Computed values

Within HSE06+D3, C7H6ClN3O4S2 in P1 (+1.5% biaxial strain in the (001) plane) is found to have a calculated VBM–CBM gap of 4.57 eV. tetragonal Mg₄Pt₃Cd in P4/mmm, no. 123 was studied in vdW-DF-cx, where its average DOS within approximately ±0.2 eV of the Fermi level equals 0.317 states/eV per atom. Within PBEsol, monoclinic GaAl₄BP₆ in Cm, no. 8 (+2% strain applied along the [010] axis) is found to have a hole eff. mass (directional harmonic avg.) of 0.389 m_0, a strain energy per atom of 3.022 meV atom⁻¹ and a uniaxial stress (tension positive) of 2.574 GPa. tetragonal Ag₈Ni in I4/mmm, no. 139 (-1.5% isotropic strain within the (001) plane) was studied in EAM (force field), where its mean atomic volume equals 16.4 Å^3/atom. Within r²SCAN, trigonal SrMnTeO₆ in P312, no. 149 is found to have a mean atomic volume of 13.5 Å^3/atom. tetragonal calcium thioaluminate in I422, no. 97 (+1.6% axial strain along [100] at fixed cross-section) was studied in r²SCAN (remark: doubtful), where its CBM effective mass equals 0.71 m_0. Within PBEsol, monoclinic BaTa₂Se₂S₄ in Cm, no. 8 (pressurized to 2 GPa) (remark: doubtful) is found to have a CBM effective mass of 1.16 m_0. trigonal TlCdSbBr₆ in P312, no. 149 was studied in HSE06, where its CBM effective mass equals 1.08 m_0. In3ScO6 in R-3 (on the lattice of Y3ScO6) was studied in DD-r2SCANH, where its calculated minimum direct band gap equals 3.607 eV. rhombohedral RaNiCl₆ in R3̄m, no. 166 was studied in r²SCAN (remark: doubtful: the gap is so narrow that the bands may be inverted), where its CBM effective mass equals 0.70 m_0. Within AM05, tetragonal LaMnIn₅ in P4/mmm, no. 123 (+1% isotropic strain within the (100) plane) is found to have a magnetization M of 0.39 μB/atom. tetragonal Mn₂Ga₅ in P4/mbm, no. 127 (+1.2% isotropic strain within the (110) plane) was studied in HSE06, where its calculated VBM–CBM gap equals 0.00 eV.